Simulation summary

H interstitial near the a-SiO2/β-Ga2O3(010) interface (0.6 Å into the amorphous SiO2 from interface 2, bonded to 1 O at charge +1, bonded to 1 Ga at charge -1, Fermi level at the VBM of β-Ga2O3, against H2 molecules) was studied in DFT-HSE06 (remark: one site in one model; not checked against measurements), where its formation energy (charge +1) equals -4.35 eV, its formation energy (charge 0) equals 1.94 eV and its formation energy (charge -1) equals 3.69 eV.
The recoil ejection of GaCl from the surface of rearranged form of bare β-Ga2O3(010), then modified (O replaced by 2 Cl: 0.7 per nm²) (kick along the outward normal to the group GaCl as a whole with ligands that it shared with its neighbours, which has 3 Ga-O and 1 Cl-Ga bonds to the surface and whose Ga lies 0.93 Å below the highest atom, 1.37 nm² cell at 0 K) was studied in HSE06 on r²SCAN geometries (remark: not checked against measurements), where its frozen-atom removal energy (to take neutral GaCl far away with every atom frozen) equals 7.61 eV.